Computed values

freestanding monolayer 2H-MoSe2 with NH2 at the Se site by rev-vdW-DF2 (remark: such values missed their lab check) => (+/0) thermodynamic transition level above the valence band edge 0.98 eV, (+/0) thermodynamic transition level below the conduction band edge 0.52 eV, ε(+1/0) − E_vac -4.56 eV, (0/-) thermodynamic transition level above the valence band edge 1.47 eV, (0/-) thermodynamic transition level below the conduction band edge 0.03 eV, ε(0/-1) − E_vac -4.07 eV
rhombohedral Bi2Te3 [R-3m], B on Te's site, on the 6c site with 3 Bi + 2 Te neighbours at a mean 3.36 Å by DD-RSH-CAM (remark: spin-orbit coupling matters here, and is left out; a charge may not be stable; this method missed its lab check) => (3+/-) thermodynamic transition level above the valence band edge 0.26 eV, (3+/-) thermodynamic transition level below the conduction band edge 0.43 eV, (-/2-) thermodynamic transition level above the valence band edge 0.70 eV, (-/2-) thermodynamic transition level below the conduction band edge 0.00 eV
3R-MoS2, point defect Zn_i by HSE06 hybrid DFT (remark: a lower state may be missing; a less sure level; this method missed its lab check) => (2+/+) thermodynamic transition level above the valence band edge 0.64 eV, (2+/+) thermodynamic transition level below the conduction band edge 0.69 eV, (+/0) thermodynamic transition level above the valence band edge 0.97 eV, (+/0) thermodynamic transition level below the conduction band edge 0.37 eV
monoclinic ZrO2 [P21/c], Ga on Zr's site by HSE06 hybrid DFT (remark: the host's gap may be too narrow; not checked against measurements) => (+/-) thermodynamic transition level above the valence band edge 1.23 eV, (+/-) thermodynamic transition level below the conduction band edge 4.04 eV
c-In2O3, point defect K_In, site 8a, first coordination shell 6 × O, average site–O distance 2.18 Å by DD-RSH-CAM (remark: the host's gap may be too wide) => (-/2-) thermodynamic transition level above the valence band edge 2.25 eV, (-/2-) thermodynamic transition level below the conduction band edge 1.42 eV
nitrogen-on-oxygen substitutional defect in InGaZnO4 (amorphous, low density, 4.75 g/cm³), O site, d(O–Zn) = 1.95, 2.00, 2.05 Å and d(O–In) = 2.06 Å in the defect-free cell by HSE06 hybrid DFT (remark: a learned potential made the glass; not checked against measurements, and a related check on crystals missed; one site in one model) => (+/-) thermodynamic transition level above the valence band edge 1.85 eV
tungstenite (WS2) [P6_3/mmc, hexagonal], point defect La_W by r2SCAN+rVV10 with HSE06 band edges (remark: the carriers may be the host's own; not converged with the cell's size; less sure for a partly filled d or f shell; this method missed its lab check) => (0/-) thermodynamic transition level above the valence band edge 0.41 eV, (0/-) thermodynamic transition level below the conduction band edge 1.17 eV, (-/2-) thermodynamic transition level above the valence band edge 0.77 eV, (-/2-) thermodynamic transition level below the conduction band edge 0.81 eV
trigonal Te [P3121], interstitial Na by HSE06 + a hydrogenic model with r2SCAN's band mass (remark: an unsure finite-size correction; a lower state may be missing; spin-orbit coupling matters here, and is left out; this method missed its lab check) => (+/0) thermodynamic transition level above the valence band edge 0.72 eV, (+/0) thermodynamic transition level below the conduction band edge 0.00 eV
alpha-Al2O3, point defect In_Al by HSE06 hybrid DFT (remark: the host's gap may be too narrow) => (0/2-) thermodynamic transition level above the valence band edge 7.41 eV, (0/2-) thermodynamic transition level below the conduction band edge 0.70 eV
4H-SiC [P63mc], vacancy of C next to a vacancy of Si, on the quasi-cubic site of C and the quasi-cubic site of Si, net spin 1 μB at charge -1 and 0 μB at charge -2, in a metastable form at charge -2 by HSE06 hybrid DFT => (-/2-) thermodynamic transition level above the valence band edge 2.35 eV, (-/2-) thermodynamic transition level below the conduction band edge 0.79 eV
Pt on Te's site in free-standing monolayer 2H-MoTe2 by HSE06 hybrid DFT (remark: the defect holds the carrier little better than the perfect sheet does; such values missed their lab check) => (-/2-) thermodynamic transition level above the valence band edge 1.86 eV, (-/2-) thermodynamic transition level below the conduction band edge -0.29 eV, ε(-1/-2) − E_vac -3.35 eV
alpha-quartz SiO2 [P3_221, trigonal], B_Si–Va_O, M_tot = 0 μ_B at q = +1, M_tot = 1 μ_B at q = 0, metastable state at q = +1 by DD-r2SCAN => (+/0) thermodynamic transition level above the valence band edge 5.28 eV, (+/0) thermodynamic transition level below the conduction band edge 5.30 eV
Zn2SnO4 [P4122], Ge on Zn's site, on the 4a site with 6 O neighbours at a mean 2.13 Å by HSE06 + a hydrogenic model with r2SCAN's band mass (remark: a lower state may be missing; the host's gap may be too narrow) => (2+/+) thermodynamic transition level above the valence band edge 3.22 eV, (2+/+) thermodynamic transition level below the conduction band edge 0.11 eV, (+/0) thermodynamic transition level above the valence band edge 3.30 eV, (+/0) thermodynamic transition level below the conduction band edge 0.03 eV
β-Ga2O3, point defect Pd_i by G0W0 from r2SCAN + r2SCAN relaxation energies (remark: a lower state may be missing; less sure for a partly filled d or f shell; the host's gap may be too narrow; not converged with the cell's size; not checked against measurements) => (2+/+) thermodynamic transition level above the valence band edge 2.31 eV, (+/0) thermodynamic transition level above the valence band edge 3.06 eV
Si, point defect As_i, total magnetization (μB): 1 for q = 0, 0 for q = -1 by DD-r2SCAN => (0/-) thermodynamic transition level above the valence band edge 0.76 eV, (0/-) thermodynamic transition level below the conduction band edge 0.39 eV
C [Fd-3m, cubic], point defect Li_C, lowest formation energy configuration for each q by HSE06 hybrid DFT (remark: the spin is unsure) => (0/-) thermodynamic transition level above the valence band edge 2.36 eV, pressure derivative of the (0/-1) level position above the valence-band maximum -1 meV/GPa, pressure coefficient of the depth of the (0/-1) charge transition level below the conduction band edge 7 meV/GPa
HfZrO4 [Cmmm], Al on Zr's site by DD-RSH-CAM (remark: this method missed its lab check) => (3+/2+) thermodynamic transition level above the valence band edge 1.25 eV, (3+/2+) thermodynamic transition level below the conduction band edge 5.20 eV, (2+/0) thermodynamic transition level above the valence band edge 1.49 eV, (2+/0) thermodynamic transition level below the conduction band edge 4.96 eV, (0/-) thermodynamic transition level above the valence band edge 1.74 eV, (0/-) thermodynamic transition level below the conduction band edge 4.71 eV
Hf-substitutional Nb in freestanding ML 1T-HfS2 by HSE06 hybrid DFT (remark: such values missed their lab check) => (+/0) thermodynamic transition level above the valence band edge 1.05 eV, (+/0) thermodynamic transition level below the conduction band edge 1.13 eV, ε(+1/0) − E_vac -6.01 eV, (0/-) thermodynamic transition level above the valence band edge 1.73 eV, (0/-) thermodynamic transition level below the conduction band edge 0.45 eV, ε(0/-1) − E_vac -5.33 eV
S adatom on a freestanding 1T-phase PtS2 monolayer by r2SCAN+rVV10+SOC (remark: such values missed their lab check) => (+/0) thermodynamic transition level above the valence band edge -0.26 eV, (+/0) thermodynamic transition level below the conduction band edge 2.28 eV, ε(+1/0) − E_vac -6.86 eV, (0/-) thermodynamic transition level above the valence band edge 2.33 eV, (0/-) thermodynamic transition level below the conduction band edge -0.31 eV, ε(0/-1) − E_vac -4.27 eV
β-Si3N4, point defect Ge_N, 3-fold Si-coordinated N site, mean distance 1.73 Å, total magnetic moment 0 μB for q = +1 and 1 μB for q = 0 by HISS (remark: one charge is never the lowest (negative U); this method missed its lab check) => (+/0) thermodynamic transition level above the valence band edge 3.96 eV, (+/0) thermodynamic transition level below the conduction band edge 2.66 eV
an adatom of Li on free-standing monolayer InSe by dielectric-dependent range-separated hybrid r2SCAN (remark: depends on the cell's size; such values missed their lab check) => (0/-) thermodynamic transition level above the valence band edge 2.94 eV, (0/-) thermodynamic transition level below the conduction band edge 0.24 eV, ε(0/-1) − E_vac -4.01 eV
m-HfO2, point defect Co_i, total magnetization (μB): 0 for q = -1, 1 for q = -2 by HSE06 hybrid DFT (remark: one charge is never the lowest (negative U)) => (-/2-) thermodynamic transition level above the valence band edge 5.62 eV, (-/2-) thermodynamic transition level below the conduction band edge 0.10 eV
2% biaxially compressed free-standing ML 2H-WSe2 containing one Se_W defect by dielectric-dependent range-separated hybrid r2SCAN (remark: such values missed their lab check) => (+/0) thermodynamic transition level above the valence band edge 0.48 eV, (+/0) thermodynamic transition level below the conduction band edge 2.19 eV, ε(+1/0) − E_vac -5.22 eV, (0/-) thermodynamic transition level above the valence band edge 1.54 eV, (0/-) thermodynamic transition level below the conduction band edge 1.13 eV, ε(0/-1) − E_vac -4.16 eV
free-standing h-BN monolayer with an Cr adatom by HSE06 hybrid DFT (remark: the electrons may not be bound; such values missed their lab check) => (0/-) thermodynamic transition level above the valence band edge 5.76 eV, ε(0/-1) − E_vac -0.81 eV
amorphous indium zinc oxide (1:2 In:Zn) with one O replaced by N, on the site of a host O formerly bound to Zn (1.88 Å), Zn (1.92 Å), Zn (1.94 Å) and Zn (2.12 Å) by HSE06 hybrid DFT (remark: a learned potential made the glass; not checked against measurements, and a related check on crystals missed; one site in one model) => (+/-) thermodynamic transition level above the valence band edge 1.59 eV
α-TeO2, point defect Cu_i by DD-RSH-CAM (remark: a lower state may be missing; less sure for a partly filled d or f shell; the host's gap may be too wide; this method missed its lab check) => (2+/+) thermodynamic transition level above the valence band edge 2.77 eV, (2+/+) thermodynamic transition level below the conduction band edge 2.16 eV, (+/-) thermodynamic transition level above the valence band edge 3.33 eV, (+/-) thermodynamic transition level below the conduction band edge 1.60 eV
O2 on Se's site in free-standing monolayer 1T-SnSe2 by HSE06 hybrid DFT (remark: the defect holds the carrier little better than the perfect sheet does; one charge is never the lowest in HSE06 (negative U); such values missed their lab check) => (+/0) thermodynamic transition level above the valence band edge 0.11 eV, (+/0) thermodynamic transition level below the conduction band edge 1.41 eV, ε(+1/0) − E_vac -6.46 eV
substitutional nitrogen impurity (N_O) in amorphous In-Ga-Zn-O of composition In:Ga:Zn = 4:1:1, on the site of a host O formerly bound to In (2.14 Å), In (2.18 Å), In (2.24 Å) and In (2.40 Å) by HSE06 hybrid DFT (remark: a learned potential made the glass; not checked against measurements, and a related check on crystals missed; one site in one model) => (+/-) thermodynamic transition level above the valence band edge 1.51 eV
interstitial Sn in a-SiCN:H with 39 at.% H, averaged over the lowest-energy site in each cell by r2SCAN meta-GGA (remark: not checked against measurements; the glass is a bond-switching model) => (2+/0) thermodynamic transition level above the valence band edge 0.89 eV
interstitial Sn in organosilicate glass (SiCOH) with CH2 making up a quarter of the inter-silicon bridges, averaged over the lowest-energy site in each cell by DD-PBE0 on r2SCAN geometries (remark: not checked against measurements; the glass is a bond-switching model) => (2+/+) thermodynamic transition level above the valence band edge 3.12 eV, (+/0) thermodynamic transition level above the valence band edge 4.01 eV
wurtzite AlN [P63mc], interstitial B by r2SCAN with HSE06 band edges (remark: a lower state may be missing; the host's gap may be too narrow) => (-/2-) thermodynamic transition level above the valence band edge 5.12 eV, (-/2-) thermodynamic transition level below the conduction band edge 0.47 eV
ordered In0.125Al0.875N [Cm, monoclinic], point defect W_Al, ordered alloy, Wyckoff position 4b, coordinated by 4 N at an average distance of 1.90 Å by r2SCAN with HSE06 band edges (remark: spin-orbit coupling matters here, and is left out; less sure for a partly filled d or f shell; the host's gap may be too narrow) => (2+/+) thermodynamic transition level above the valence band edge 2.28 eV, (2+/+) thermodynamic transition level below the conduction band edge 2.25 eV, (+/0) thermodynamic transition level above the valence band edge 3.71 eV, (+/0) thermodynamic transition level below the conduction band edge 0.82 eV